formula	symmetry	functional	result
Ba2In2O5	P4/mmm	SCAN+rVV10	electron effective mass 0.21 m_e
WVTe4	R3m	HSEsol	magnetic moment 0.17 μB/atom
Fr6Te2SeS	P3	MN15-L	theoretical band gap 1.18 eV
MgHfIrAl	F-43m	SCAN	formation energy -0.79 eV/atom